Simulation summary

compound  symmetry  method  result
magnesium nickel germanide MgNiGe2  Cmcm  r2SCAN meta-GGA  width of hyperbolic range 0.00 eV; mean interband ε2 from 800 to 2500 nm 41
manganese iron chloride MnFeCl5  C2/c  r²SCAN+U+rVV10 shifted to the HSE06 gap  calculated onset above band gap 0.12 eV; onset of direct absorption at 10 per μm 2.84 eV; direct absorption at 589 nm 4.1 per μm; efficiency of an ideal solar cell 0.5 μm thick by direct absorption 21.9 %
Sc4RhCu2Al intermetallic  R-3m  r2SCAN meta-GGA  mean Bader charge (Sc) 1.47 e; mean Bader charge (Rh) -2.22 e; mean Bader charge (Cu) -1.28 e; mean Bader charge (Al) -1.11 e
C18H12Lu2O14  P-1  r²SCAN + SOC  valence spin splitting 0.00 meV; valence spin splitting coefficient α 0.00 eV Å; conduction spin splitting 0.00 meV; conduction spin splitting coefficient α 0.00 eV Å
lanthanum yttrium boride LaY3B24  Cmmm  r2SCAN meta-GGA  reflectance (450 nm) 26 %; reflectance (550 nm) 16 %; reflectance (633 nm) 7 %; reflectance (650 nm) 14 %
C8H10K2N2Zn  C2/c  r²SCAN+rVV10  calculated least direct gap 5.11 eV
C11H11ClO3  P21  r²SCAN+rVV10  energy above hull 273 meV/atom; cohesive energy 4.84 eV/atom; density 1.47 g/cm³
mercury indium neptunium bromide HgIn2NpBr6  R3  r²SCAN+U  mean Bader basin volume (Hg) 48.0 Å³; mean Bader basin volume (In) 32.3 Å³; mean Bader basin volume (Np) 19.6 Å³; mean Bader basin volume (Br) 41.2 Å³